Simulation summary

amorphous multicomponent oxide with In, Ga and Zn cations in a mole ratio of 4:1:1, O atom (bonded to 4 In; 3.12 Å from the defect) at an O vacancy with one H 3.7 Å away (charge -1; as H on metal; the missing O was bonded to 4 In; the metals nearest to the vacant site are Ga at 1.7 Å, In at 1.7 Å, In at 1.8 Å, In at 3.2 Å and Zn at 3.6 Å) by LAK on r2SCAN geometries (remark: such values missed their lab check; a learned potential made the glass; it may ionize in a larger cell; metals trap two of the electrons, and in HSE06 such forms are almost never as stable as charge +1) -> ¹⁷O quadrupolar coupling constant C_Q 1.63 MHz
reduced-density amorphous InGaZnO4 (ρ = 5.24 g cm⁻³), O atom (bonded to 1 In and 2 Ga; to 1 In, 1 Ga and 1 Zn without the defect; 2.75 Å from the defect) at an O vacancy with one H 2.5 Å away (charge -1; as H on metal; the missing O was bonded to 1 In and 2 Zn; the metals nearest to the vacant site are Zn at 1.2 Å, In at 1.9 Å, Zn at 2.8 Å, Ga at 3.1 Å and Ga at 3.4 Å) by DFT (r2SCAN) (remark: such values missed their lab check; a learned potential made the glass; metals trap two of the electrons, and in HSE06 such forms are almost never as stable as charge +1) -> ¹⁷O quadrupolar coupling constant C_Q 3.89 MHz, quadrupole asymmetry parameter η 0.72
amorphous oxide of In and Zn in the atomic ratio 5:1, O atom (bonded to 2 In and 2 Zn; 3.42 Å from the defect) at an O vacancy (charge +2; the missing O was bonded to 3 In and 1 Zn; nearest metals Zn at 1.3 Å, In at 2.3 Å, In at 2.4 Å, In at 2.9 Å and Zn at 3.2 Å) by DFT (r2SCAN) (remark: such values missed their lab check; a learned potential made the glass; includes a lasting rearrangement of the glass) -> ¹⁷O quadrupolar coupling constant C_Q 2.49 MHz, quadrupole asymmetry parameter η 0.29
amorphous oxide of In and Ga in the atomic ratio 1:2, O atom (bonded to 1 In and 2 Ga at 1.84 to 2.09 Å), quenched sample no. 5, free of defects by r2SCAN with semicore states (remark: such values missed their lab check; a learned potential made the glass) -> ¹⁷O quadrupolar coupling constant C_Q 5.43 MHz
amorphous multicomponent oxide with In, Ga and Zn cations in a mole ratio of 1:3:2, O atom (bonded to 2 In, 1 Ga and 1 Zn; 2.84 Å from the defect) at interstitial H (charge -1; as a hydroxyl; nearest metals Zn at 2.3 Å, Zn at 2.4 Å, Ga at 2.6 Å, In at 2.6 Å and In at 3.0 Å) by DFT (r2SCAN) (remark: such values missed their lab check; a learned potential made the glass; metals trap two of the electrons, and in HSE06 such forms are almost never as stable as charge +1) -> ¹⁷O quadrupolar coupling constant C_Q 2.95 MHz, quadrupole asymmetry parameter η 0.72
amorphous multicomponent oxide with In, Ga and Zn cations in a mole ratio of 5:1:6, O atom (bonded to 3 In at 2.05 to 2.08 Å), quenched sample no. 5, free of defects by LAK on r2SCAN geometries (remark: such values missed their lab check; a learned potential made the glass) -> ¹⁷O quadrupolar coupling constant C_Q 4.83 MHz
amorphous oxide of Ga and Zn in the atomic ratio 1:5, O atom (bonded to 1 Ga and 3 Zn at 1.88 to 2.08 Å) (the higher in coupling of 2 such), quenched sample no. 5, free of defects by r2SCAN with semicore states (remark: such values missed their lab check; a learned potential made the glass) -> ¹⁷O quadrupolar coupling constant C_Q 2.28 MHz
amorphous multicomponent oxide with In, Ga and Zn cations in a mole ratio of 1:4:1, O atom (bonded to 1 In, 2 Ga and 1 Zn; to 2 Ga and 1 Zn without the defect; 3.16 Å from the defect) at an O vacancy with one H 3.1 Å away (charge -1; as H on metal; the missing O was bonded to 3 Ga; the metals nearest to the vacant site are Ga at 1.6 Å, Ga at 2.3 Å, Ga at 2.6 Å, Ga at 3.0 Å and Zn at 3.2 Å) by LAK on r2SCAN geometries (remark: such values missed their lab check; a learned potential made the glass; it may ionize in a larger cell; metals trap two of the electrons, and in HSE06 such forms are almost never as stable as charge +1; includes a lasting rearrangement of the glass) -> ¹⁷O quadrupolar coupling constant C_Q -4.01 MHz
amorphous oxide of In and Ga in the atomic ratio 3:1, O atom (bonded to 4 In; 2.60 Å from the defect) at interstitial H (charge -1; as H on metal; nearest metals In at 1.9 Å, In at 1.9 Å, In at 2.4 Å, In at 3.1 Å and In at 3.2 Å) by DFT (r2SCAN) (remark: such values missed their lab check; a learned potential made the glass; usually not the lowest form at this charge) -> ¹⁷O quadrupolar coupling constant C_Q -2.44 MHz, quadrupole asymmetry parameter η 0.37
amorphous multicomponent oxide with In, Ga and Zn cations in a mole ratio of 3:1:2, O atom (bonded to 3 In and 1 Ga; 3.23 Å from the defect) at an O vacancy (charge 0; the missing O was bonded to 1 In and 2 Zn; nearest metals Zn at 1.7 Å, Zn at 1.8 Å, In at 1.8 Å, In at 3.2 Å and Ga at 3.5 Å) by HSE06 on r2SCAN geometries (remark: such values missed their lab check; a learned potential made the glass) -> ¹⁷O quadrupolar coupling constant C_Q 3.12 MHz
amorphous oxide of Ga and Zn in the atomic ratio 1:2, O atom (bonded to 1 Ga and 2 Zn at 1.85 to 1.93 Å), quenched sample no. 7, free of defects by r2SCAN with semicore states (remark: such values missed their lab check; a learned potential made the glass) -> ¹⁷O quadrupolar coupling constant C_Q 4.80 MHz
amorphous oxide of In and Ga in the atomic ratio 2:1, O atom (bonded to 3 In; 2.80 Å from the defect) at an O vacancy holding one H (charge +1; as H on metal; the missing O was bonded to 2 In and 1 Ga; nearest metals In at 1.9 Å, Ga at 2.0 Å, In at 2.5 Å, In at 3.4 Å and In at 3.4 Å) by HSE06 on r2SCAN geometries (remark: such values missed their lab check; a learned potential made the glass) -> ¹⁷O quadrupolar coupling constant C_Q 5.32 MHz
amorphous oxide of In and Zn in the atomic ratio 1:5, O atom (bonded to 1 In and 2 Zn at 1.89 to 2.07 Å), quenched sample no. 4, free of defects by r2SCAN with semicore states (remark: such values missed their lab check; a learned potential made the glass; the sign means little, as η is near 1) -> ¹⁷O quadrupolar coupling constant C_Q 3.29 MHz
amorphous In-Ga-Zn oxide (In:Ga:Zn = 10:1:1), O atom (bonded to 4 In; 3.19 Å from the defect) at an O vacancy (charge 0; the missing O was bonded to 4 In; nearest metals In at 1.4 Å, In at 2.1 Å, In at 2.2 Å, In at 2.5 Å and In at 3.8 Å) by HSE06 on r2SCAN geometries (remark: such values missed their lab check; a learned potential made the glass; it may ionize in a larger cell) -> ¹⁷O quadrupolar coupling constant C_Q 1.78 MHz
amorphous multicomponent oxide with In, Ga and Zn cations in a mole ratio of 2:1:3, O atom (bonded to 4 Zn; 3.61 Å from the defect) at an O vacancy (charge +2; the missing O was bonded to 2 Ga and 1 Zn; nearest metals Ga at 1.4 Å, Zn at 2.2 Å, Ga at 2.5 Å, Zn at 2.7 Å and Zn at 2.8 Å) by DFT (r2SCAN) (remark: such values missed their lab check; a learned potential made the glass; includes a lasting rearrangement of the glass) -> ¹⁷O quadrupolar coupling constant C_Q -2.73 MHz, quadrupole asymmetry parameter η 0.86
amorphous oxide of In and Ga in the atomic ratio 1:1, O atom (bonded to 1 In and 2 Ga; 3.66 Å from the defect) at interstitial H (charge -1; as H on metal; nearest metals Ga at 1.7 Å, In at 1.9 Å, Ga at 2.9 Å, Ga at 3.0 Å and In at 3.5 Å) by DFT (r2SCAN) (remark: such values missed their lab check; a learned potential made the glass; usually not the lowest form at this charge) -> ¹⁷O quadrupolar coupling constant C_Q 5.07 MHz, quadrupole asymmetry parameter η 0.29
amorphous oxide of In and Ga in the atomic ratio 1:5, O atom (of a hydroxyl; neighbours Ga at 1.89 Å (which has 4 O), Ga at 2.03 Å (6 O); H at 0.974 Å; 0.97 Å from the defect) at interstitial H (charge +1; as a hydroxyl; nearest metals Ga at 2.3 Å, Ga at 2.5 Å, Ga at 2.5 Å, Ga at 2.7 Å and Ga at 3.2 Å) by DFT (r2SCAN) (remark: such values missed their lab check; a learned potential made the glass; the sign means little, as η is near 1) -> ¹⁷O quadrupolar coupling constant C_Q 6.96 MHz, quadrupole asymmetry parameter η 0.81
amorphous multicomponent oxide with In, Ga and Zn cations in a mole ratio of 2:3:1, O atom (bonded to 1 In and 2 Ga; 3.60 Å from the defect) at an O vacancy (charge +2; the missing O was bonded to 1 In and 2 Ga; nearest metals In at 2.0 Å, Ga at 2.3 Å, Ga at 2.5 Å, Ga at 3.5 Å and Ga at 3.7 Å) by DFT (r2SCAN) (remark: such values missed their lab check; a learned potential made the glass; includes a lasting rearrangement of the glass) -> ¹⁷O quadrupolar coupling constant C_Q 4.36 MHz, quadrupole asymmetry parameter η 0.43
amorphous oxide of Ga and Zn in the atomic ratio 2:1, O atom (bonded to 3 Ga at 1.84 to 1.91 Å), quenched sample no. 3, free of defects by LAK on r2SCAN geometries (remark: such values missed their lab check; a learned potential made the glass) -> ¹⁷O quadrupolar coupling constant C_Q 4.49 MHz
amorphous multicomponent oxide with In, Ga and Zn cations in a mole ratio of 1:3:6, O atom (bonded to 1 In and 2 Zn at 1.90 to 2.11 Å), quenched sample no. 8, free of defects by LAK on r2SCAN geometries (remark: such values missed their lab check; a learned potential made the glass) -> ¹⁷O quadrupolar coupling constant C_Q 4.80 MHz
amorphous multicomponent oxide with In, Ga and Zn cations in a mole ratio of 3:2:1, O atom (bonded to 2 In and 1 Ga; 3.02 Å from the defect) at an O vacancy (charge +2; the missing O was bonded to 4 In; nearest metals In at 2.3 Å, In at 2.4 Å, In at 2.6 Å, In at 2.7 Å and Ga at 3.3 Å) by DFT (r2SCAN) (remark: such values missed their lab check; a learned potential made the glass; the structure isn't a minimum in HSE06) -> ¹⁷O quadrupolar coupling constant C_Q 5.20 MHz, quadrupole asymmetry parameter η 0.49
amorphous oxide of Ga and Zn in the atomic ratio 1:1, O atom (bonded to 2 Ga and 1 Zn; 3.69 Å from the defect) at interstitial H (charge +1; as a hydroxyl; nearest metals Ga at 2.4 Å, Zn at 2.4 Å, Ga at 2.7 Å, Ga at 2.7 Å and Zn at 2.9 Å) by DFT (r2SCAN) (remark: such values missed their lab check; a learned potential made the glass; includes a lasting rearrangement of the glass) -> ¹⁷O quadrupolar coupling constant C_Q 5.77 MHz, quadrupole asymmetry parameter η 0.43
amorphous In-Ga-Zn oxide (In:Ga:Zn = 1:2:1), O atom (bonded to 1 In and 2 Ga; 2.92 Å from the defect) at an O vacancy with one H 3.5 Å away (charge -1; as H on metal; the missing O was bonded to 1 In and 2 Ga; the metals nearest to the vacant site are In at 1.5 Å, Ga at 1.7 Å, In at 2.6 Å, Ga at 2.9 Å and Ga at 3.2 Å) by HSE06 on r2SCAN geometries (remark: such values missed their lab check; a learned potential made the glass; metals trap two of the electrons, and in HSE06 such forms are almost never as stable as charge +1) -> ¹⁷O quadrupolar coupling constant C_Q 6.18 MHz
amorphous multicomponent oxide with In, Ga and Zn cations in a mole ratio of 4:2:3, O atom (bonded to 1 In, 1 Ga and 1 Zn; 3.16 Å from the defect) at an O vacancy (charge 0; the missing O was bonded to 2 In and 2 Zn; nearest metals Zn at 1.8 Å, In at 1.9 Å, Zn at 2.1 Å, In at 2.4 Å and Ga at 3.4 Å) by LAK on r2SCAN geometries (remark: such values missed their lab check; a learned potential made the glass; the sign means little, as η is near 1) -> ¹⁷O quadrupolar coupling constant C_Q 4.50 MHz